* Cl-covered Si(111), reaction SiH2(g) + Cl* → SiH2Cl* (insertion in a surface bond) at a surface Si atom, 1.15 nm² cell: HSE06-D3(BJ)//r2SCAN+rVV10 (remark: not checked against measurements; a structure isn't fully relaxed; other bonds change too) adsorption energy prior to reaction, negative for binding -0.85 eV
* NH2/NH-terminated β-Si3N4(0001) (6.0 NH2/nm², 6.0 NH/nm²), etch step (*N)2(*NH)SiCl + HF(g) → (*N)2(*NH)SiF + HCl(g) (HF replacing Cl), 1.50 nm² slab model: RPBE//r2SCAN+rVV10 (remark: not checked against measurements) pre-reaction adsorption energy (negative = favorable) -0.26 eV, ΔE_rxn with reactants and products at infinite separation -0.68 eV, energy of reaction from infinitely separated reactants to surface-bound products prior to desorption -0.74 eV, E_des of the gaseous product 0.07 eV
* α-cristobalite SiO2(101) at a single-silanol coverage of 4.9 groups/nm², etch step (*O)3Si(OCH3) + HF(g) → (*O)3SiF + CH3OH(g) (HF replacing OCH3), 1.63 nm² slab model: RPBE//r2SCAN+rVV10 (remark: not checked against measurements) pre-reaction adsorption energy (negative = favorable) -0.43 eV, ΔE_rxn with reactants and products at infinite separation -0.52 eV, energy of reaction from infinitely separated reactants to surface-bound products prior to desorption -0.78 eV, E_des of the gaseous product 0.26 eV
* Si0.5Ge0.5(001) 2×1, Cl-covered, strained to Si, −2.0%, reaction SiH4(g) + Cl* → H* + SiH3Cl(g) (exchange with a surface group; the two bonds swap partners) at a surface Si atom, lateral cell area of 2.36 nm²: ωB97M-V//r2SCAN+rVV10 (remark: not checked against measurements; one random arrangement of the alloy) adsorption energy prior to reaction, negative for binding -0.15 eV, energy of the separated products relative to the separated reactants -0.02 eV, E_rxn with the gaseous product still adsorbed, relative to the separated reactants -0.20 eV, desorption energy of the volatile product 0.17 eV
* HfO2(001) (monoclinic phase, bare surface), etch step CH3Cl(g) → CH3 (on 1 O) + Cl (on 2 Hf) (CH3Cl breaking its C-Cl bond), A = 1.06 nm² per surface cell: HSE06-D3(BJ)//r2SCAN+rVV10 (remark: not checked against measurements; the surface is metastable, as it has a lower form) pre-reaction adsorption energy, negative for a bound state -0.90 eV, reaction energy from the separated reactants to the product -2.15 eV
* hydroxylated hexagonal La2O3(0001), with 10.0 OH per nm², reaction O-H* + Hf(NMe2)4 → O-Hf(NMe2)3* + HNMe2 (first ligand exchange), 1.20 nm² cell: RPBE//r2SCAN+rVV10 (remark: not checked against measurements) adsorption energy prior to reaction, negative for binding 1.38 eV, energy of the separated products relative to the separated reactants -0.12 eV, overall reaction energy at the best site found, separated reactants to separated products -0.54 eV, E_rxn with the gaseous product still adsorbed, relative to the separated reactants 0.51 eV, desorption energy of the volatile product -0.63 eV
* H-passivated GaN(0001), except at the reaction site, reaction H2(g) + C2H5* → H* + C2H6(g) (exchange with a surface group; the molecule's H atom bonds to the surface group's C atom, and the rest of the molecule stays on the surface) at a surface Ga atom, three-quarters of the surface atoms H-terminated, an adjacent Ga among them, A = 1.05 nm² per cell: RPBE//r2SCAN+rVV10 (remark: not checked against measurements) adsorption energy prior to reaction, negative for binding 0.04 eV, energy of the separated products relative to the separated reactants -0.65 eV, E_rxn with the gaseous product still adsorbed, relative to the separated reactants -0.46 eV, desorption energy of the volatile product -0.19 eV
* H-covered 4H-SiC(0001) with bilayer steps, apart from the reacting sites, reaction H(g) + SiH2Cl* → SiH2* + HCl(g) (abstraction by a radical) at a surface C atom at a step's edge, neighbouring C atom carrying H, lateral cell area 2.62 nm²: HSE06-D3(BJ)//r2SCAN+rVV10 (remark: not checked against measurements) adsorption energy prior to reaction, negative for binding -0.13 eV
* H-covered InP(001)-2×2, reaction CH3(g) + H* → CH4(g) (abstraction by a radical) at a surface P atom, one H on each dimer, 1.39 nm² cell: rev-vdW-DF2//r2SCAN+rVV10 (remark: not checked against measurements) adsorption energy prior to reaction, negative for binding -0.13 eV, energy of the separated products relative to the separated reactants -1.53 eV, E_rxn with the gaseous product still adsorbed, relative to the separated reactants -1.69 eV, desorption energy of the volatile product 0.17 eV
* H-capped Ge(111) surface, one H per top-layer Ge atom, reaction Ge-H* + MoO2Cl2 → Ge-MoO2Cl* + HCl (ligand exchange on a hydrogen-ended surface), lateral cell area of 1.25 nm²: rev-vdW-DF2//r2SCAN+rVV10 (remark: not checked against measurements) adsorption energy prior to reaction, negative for binding -0.28 eV, energy of the separated products relative to the separated reactants 0.42 eV, E_rxn with the gaseous product still adsorbed, relative to the separated reactants 0.40 eV, desorption energy of the volatile product 0.02 eV
* AlAs(110) clean surface, reaction Zn(CH3)2(g) → ZnCH3* + CH3* (dissociative adsorption; ZnCH3 goes to the As atom and CH3 to the Al atom) at two bonded surface atoms (bare Al and bare As), lateral cell area of 1.36 nm²: rev-vdW-DF2//r2SCAN+rVV10 (remark: not checked against measurements) adsorption energy prior to reaction, negative for binding -1.00 eV, reaction energy relative to the separated reactants -1.30 eV
* pristine Pt(111) surface, etch step CH3Cl(g) → CH3 (on 1 Pt) + Cl (on 3 Pt) (CH3Cl breaking its C-Cl bond), A = 1.07 nm² per surface cell: r2SCAN+rVV10 (remark: not checked against measurements; its electronic state is in doubt) pre-reaction adsorption energy, negative for a bound state -0.63 eV, reaction energy from the separated reactants to the product -1.56 eV